Compound, Space group, Theory, Electron band mass [m_0]
KSr2Cr2F11, I4/mmm, r2SCAN+U, 4.70